formula & space group & system & theory & A(¹³C) principal value (smallest in magnitude) [MHz] & middle principal component of the carbon-13 HFC tensor (ordered by magnitude) [MHz] & A(¹³C) principal value (largest in magnitude) [MHz] & core contribution to A$_{iso}$(¹³C) [MHz] \\
\hline
C (carbon) & Fd-3m & defect pair of B at a substitutional site and Mg at a substitutional site, charge +1, spin 1, about C3v symmetry, nucleus: C with 3 C at 1.48 to 1.50 Å and 1 Mg at 1.92 Å, with the most spin, mean of 3 alike & HSE06 hybrid DFT & 13.0 & 13.5 & 89.0 & -29.5 \\